Calculations on SrCaTiMnO6 in Pmmm with DFT (PBEsol) (remark: doubtful: the cell and its end members may not have kept one structure) yield a ΔH_mix relative to Sr2TiMnO6 (P4/mmm) and Ca2TiMnO6 (P4/mmm) of 1.804 meV atom⁻¹.